Simulation summary

[DFT (r2SCAN)] zinc-blende CdS (F-43m), Si on S's site: Si–S nearest-neighbour bond length for charge +4 = 2.20 Å, off-center displacement of Si (charge state +4) = 2.48 Å, Si–S nearest-neighbour bond length for charge +2 = 2.19 Å, off-center displacement of Si (charge state +2) = 2.62 Å
[DD-RSH-CAM] 3R-MoS₂ (R3m), interstitial Si (Siᵢ): Si–S nearest-neighbour bond length for charge 0 = 2.17 Å